Crystal; Case; Theory; Remark; Result
gaseous CrCp(CO)(NO); name: carbonyl(cyclopentadienyl)(nitrosyl)chromium; r²SCAN-D4//ωB97X-D3(BJ); not checked against measurements; "vertical ionization energy 7.36 eV; vertical electron affinity 1.01 eV; adiabatic electron affinity 1.44 eV; anion vertical detachment energy 1.52 eV"
gaseous Ni(CO)2(NCMe); name: (acetonitrile)dicarbonylnickel; ωB97M-V//ωB97X-D3(BJ); "not checked against measurements; unsure, as CCSD(T) disagrees; the double hybrid and the other functionals disagree"; "vertical ionization energy 7.92 eV; adiabatic ionization energy (the cation is rearranged) 6.23 eV"